Calculated properties

r²SCAN predicts that a Zn atom (bonded to 4 O; 3.91 Å from the defect) at interstitial H (charge -1; as a hydroxyl; nearest metals Ga at 2.4 Å, Ga at 2.5 Å, Zn at 2.8 Å, Ga at 2.9 Å and Ga at 3.1 Å) in amorphous form of InGaZnO4 (remark: not checked against measurements; a learned potential made the glass; metals trap two of the electrons, and in HSE06 such forms are almost never as stable as charge +1; without the cell's charged background, about 0.2 eV higher per unit of positive charge; with the core hole its sign may differ) has an initial-state ΔBE(Zn 1s) vs. the Zn mean in the defect-free film of 0.15 eV and a change in the atom's initial-state Zn 1s binding energy on introducing the defect of 0.09 eV.
r²SCAN with semicore states gives a Zn atom (bonded to 4 O at 1.95 to 2.04 Å) (the higher in coupling of 2 such) in amorphous 5:1:6 indium-gallium-zinc oxide (pristine structure from quench run 4) (remark: such values missed their lab check; a learned potential made the glass) a ⁶⁷Zn NMR quadrupolar coupling parameter C_Q of 19.2 MHz.
transition-state theory on optB88-vdW//r²SCAN+rVV10 gives (cyclopentadienyl)tris(dimethylamido)hafnium adsorbed on a full inhibitor layer of (dimethylamino)trimethylsilane (bound by SiMe3(NMe2) + H* → SiC3H9* + C2H7N; 2.5 per nm²) on amorphous HfO2 with 6.7 OH/nm² (1.19 nm² periodic slab model) (remark: not checked against measurements; one patch of a glass that a learned potential made; with estimated vibrations) an Arrhenius activation energy of molecular desorption at 250 °C of 1.03 eV, a log10 k_des (k_des in s⁻¹) for desorption of the intact molecule at 150 °C of 6.8, a log10 k_des (k_des in s⁻¹) for desorption of the intact molecule at 250 °C of 9.2 and a log10 k_des (k_des in s⁻¹) for desorption of the intact molecule at 350 °C of 10.7.
PBEsol with a finer k-mesh on r²SCAN+rVV10 geometries predicts that a short-circuited IrAl/KNbO3/IrAl (001) heterostructure with Ir-terminated IrAl and with KNbO3 in the tetragonal P4mm phase (t_FE = 17 cation layers, NbO2-terminated, IrAl (CsCl type) strained to the FE lattice, sharp interfaces, single domain) (remark: the same calculation in HSE06 missed its lab check; the electrode is strained by up to 6.1%; sensitive to the k-mesh; carriers spilled into the film in r2SCAN+rVV10, so barriers and fields reflect a pinned band edge, not the interface) has an electron SBH at the interface on the tail side of the polarization vector of 0.07 eV, an electron barrier Φ_e at the interface with positive bound polarization charge of -0.39 eV, a hole Schottky barrier height with polarization pointing away from the interface of 1.48 eV and a hole injection barrier at the electrode to which the polarization points of 1.94 eV.
r²SCAN on r²SCAN+rVV10 geometries gives a Cl atom (bonded to Hf; one of 2 alike) of intact adsorbed HfCl4 on Mo(110)-(2×1) with 0.5 ML of O in threefold hollow sites (adsorbed at an areal density of 0.89/nm²) (remark: at best metastable, as a reacted form is lower) a Bader charge on Cl in the ground state of -0.59 e, a QTAIM charge of Cl in the presence of the core hole, including the hole's charge of 0.06 e and a core-hole-induced increase in the adsorbate's Bader electron count (overestimates CT) of 0.52.
r²SCAN+rVV10 predicts that BF3 adsorbed on AlN(0001) with NH2 on 3/4 of the top Al atoms and NH3 on the remaining 1/4 (molecular adsorption, coverage 1.00 nm⁻²) (remark: the slab has an unscreened polarization field) has a shortest B-N bond length between adsorbate and surface of 1.61 Å, a smallest H-acceptor separation among surface-donated N-H···F hydrogen bonds of 1.86 Å and a largest Δd(B-F) on adsorption of 0.083 Å.
HSE gives a silicon dangling bond back-bonded to three silicon atoms near the interface of HfSiO4 with Si(001) (bottom interface Si(001)/HfSiO4, no. 2, 0.6 Å on the Si side) (remark: one site in one model; this method failed its lab check) a charge transition level above the Si VBM for +1 → 0, at the fixed geometry of the initial charge state of 0.42 eV, a Franck-Condon relaxation energy in charge state 0 after the vertical transition from +1 of 0.33 eV, a charge transition level above the Si VBM for 0 → +1, at the fixed geometry of the initial charge state of -0.21 eV, a Franck-Condon relaxation energy in charge state +1 after the vertical transition from 0 of 0.30 eV and a ΔQ = (Σ m_i ΔR_i²)^½ between charge states +1 and 0 of 2.8 amu^½ Å.
r²SCAN+rVV10 gives the removal of one surface atom as IrBr3(g) on initially clean Ir(111) after adsorption of 15.7 Br atoms per nm² (in-plane supercell area: 0.76 nm2) (remark: not checked against measurements; a rebuilt layer, which a real surface needn't reach; an upper bound) a removal energy of the most easily removed site found, with surface species providing any ligands of 3.84 eV.
transition-state theory on r²SCAN+rVV10 gives the reaction [C8H17O3P]H* + RuO4 → [C8H17O3P]ORuO2(OH)* at a full inhibitor layer of octylphosphonic acid (bound by OctPO3H2 + OH* → PC8H18O3* + H2O; 0.7 per nm²) on SiOCH, modeled as methylated amorphous SiO2 with 2.8 Si-CH3 and 1.4 OH per nm² (surface cell area 1.45 nm², p = 10 Pa) (remark: not checked against measurements; one patch of a glass that a learned potential made; the slab may have a lower form; with estimated vibrations) an Arrhenius activation energy of the surface reaction starting from the adsorbed state at 250 °C of 0.96 eV, a log10(ν / s⁻¹) of the reaction out of the adsorbed state at 250 °C of 12.3, a log10 of the first-order rate constant for reaction of the adsorbed species, in s⁻¹, at 250 °C of 3.0, a log10 of the backward rate constant (s⁻¹) at 250 °C of -5.0 and a log10 of the reaction probability per surface collision at 250 °C of -8.5.
scalar-relativistic Hartree-Fock predicts that an isolated neutral Ni–Ge atom pair (lowest-energy state found, with respect to the isolated atoms) (remark: not checked against measurements) has an interaction energy at a separation of 0.6 Å of 776.2 eV, an interaction energy at a separation of 0.7 Å of 456.5 eV, an interaction energy at a separation of 0.8 Å of 272.0 eV, an interaction energy at a separation of 0.9 Å of 165.4 eV, an interaction energy at a separation of 1 Å of 99.62 eV and an interaction energy at a separation of 1.1 Å of 61.58 eV.
PBEsol on r²SCAN geometries predicts that Al on Ti's site in TiB2 in P6/mmm (remark: not checked against measurements; may not be converged with the cell's size) has an Al impurity formation energy, referenced to bulk Al and bulk Ti of 3.45 eV.
optB88-vdW//rev-vdW-DF2 gives cyclo[C(CH2CH3)(SiH)CHCHCHCH] adsorbed on Ni/Si-terminated NiSi(010) (axes b < a < c) (remark: the same calculation in rev-vdW-DF2 missed its lab check) a formation energy referenced to gas-phase CH4, SiH4 and H2 of 4.85 eV.